Simulation summary

OH-terminated amorphous SiO2 (4.1 OH nm⁻²), gain peak (mostly the antisymmetric deformation of CH3 bonded to Si) in the infrared difference spectrum (after less before, reacting groups only, field normal to the surface, 20 cm-1 line width) of the step O-H* + SiMe3Cl → O-SiMe3* + HCl, 1.5 nm² surface cell by r2SCAN+rVV10 (remark: such values missed their lab check in r2SCAN+rVV10; one small patch, and a learned potential made the glass; the product may have lower forms) → harmonic vibrational frequency 1446 cm^-1